DFT results

Q: What does PBEsol at r2SCAN's lattice give for B on Ga's site next to interstitial H in wurtzite GaN in P63mc (charge +1, Cs symmetry)?
A: The H–N bond length at the defect is 1.027 Å, the H···N distance from the defect H atom to the nearest acceptor it points toward is 2.367 Å and the mean B–N distance (defect B to 3 N neighbours) is 1.526 Å.